BEEF-vdW run on Sr3Ta2O3S4 [P6_3, hexagonal], fixed Ba3Ta2O3S4 cell finished: density of states within about 0.4 eV of the Fermi energy = 0.289 states/eV per atom
DFT-PBEsol run on HfO3 [R-3m] finished: density of states within about 0.4 eV of the Fermi energy = 1.111 states/eV per atom